DFT results

HSE06 hybrid DFT predicts that a Si dangling bond (backed by three O) with Sb in place of the Si near the interface of SiO2 on Si(110) (4.3 angstroms inside the SiO2 (amorphous) from interface 2) (remark: one site in one model; not checked against measurements) has a passivation reaction energy (negative if exothermic) exchanging atoms with rhombohedral Sb and Si (Fermi level at mid-gap of Si) of 1.93 eV.